Calculated properties

[revTPSS] Ni2Pd4Cu3In3 (space group P3m1) (remark: doubtful: it includes the strain energy of another functional's geometry): formation energy from the elements = -0.21 eV per atom
[r²SCAN] monoclinic HfSi3Se8 (space group C2/m): formation energy from the elements = -0.41 eV per atom
[GGA-PBEsol] tetragonal MgCu2TiTe4 (space group I-42m): formation energy from the elements = -0.34 eV per atom
[GGA-PBEsol] Hg3Zn3SeTe5 (space group P3m1): formation energy from the elements = -0.28 eV per atom
[WC] rhombohedral Ca2HfBiO6 (space group R3) (remark: doubtful: it includes the strain energy of another functional's geometry): formation energy from the elements = -2.78 eV per atom
[PET-OMat-S (machine-learned potential)] cubic MnFe3N4 (space group P-43m): formation energy from the elements = -0.27 eV per atom
[WC] Cs6AgAuO2 (space group P-6m2) (remark: doubtful: it includes the strain energy of another functional's geometry): formation energy from the elements = -0.68 eV per atom
[PET-OMat-S (machine-learned potential)] rhombohedral B5P2AsSb2 (space group R3m): formation energy from the elements = 0.12 eV per atom
[MACE-MPA-0 (machine-learned potential)] tetragonal YAlCu2O2Se2 (space group P4mm): formation energy from the elements = -1.57 eV per atom
[MACE-MPA-0+D3(BJ) (machine-learned potential)] TePCl (space group P3m1): formation energy from the elements = -0.16 eV per atom
[r²SCAN] tetragonal LiTaF6 (space group P4_2/mcm): formation energy from the elements = -3.42 eV per atom
[LAK] hexagonal MoReSe4 (space group P-6m2) (remark: doubtful: it includes the strain energy of another functional's geometry): formation energy from the elements = -0.35 eV per atom
[MACE-MPA-0 (machine-learned potential)] trigonal Ba3Sc2ZrO9 (space group P-3m1): formation energy from the elements = -3.08 eV per atom
[r²SCAN] monoclinic NiPd4Se (space group C2/m): formation energy from the elements = -0.01 eV per atom
[r²SCAN] orthorhombic Ta3VRh2 (space group Fmm2): formation energy from the elements = -0.24 eV per atom
[HSE06] rhombohedral LuCuO2 (space group R-3m) (remark: doubtful: it includes the strain energy of another functional's geometry): formation energy from the elements = -2.50 eV per atom
[GGA-PBEsol] rhombohedral In4Ga3P3As4 (space group R3m): formation energy from the elements = -0.23 eV per atom
[r²SCAN+rVV10] Ni3AuSn2 (space group P6/mmm) (remark: doubtful: it includes the strain energy of another functional's geometry): formation energy from the elements = -0.10 eV per atom
[LDA] trigonal Bi2Te2ICl (space group P3m1) (remark: doubtful: it includes the strain energy of another functional's geometry): formation energy from the elements = -0.62 eV per atom
[GGA-PBEsol] trigonal Al3B5Sb5As3 (space group P3m1): formation energy from the elements = 0.28 eV per atom
[GGA-PBEsol] tetragonal Al4PBiSb2 (space group I-42m): formation energy from the elements = -0.12 eV per atom
[SevenNet-l3i5 (machine-learned potential)] rhombohedral SrLa2NbO6 (space group R-3): formation energy from the elements = -2.97 eV per atom
[HSE06] rhombohedral NaLiGeTeO6 (space group R3): formation energy from the elements = -1.64 eV per atom
[r²SCAN] tetragonal Au4Cu3In (space group I4/mmm): formation energy from the elements = -0.08 eV per atom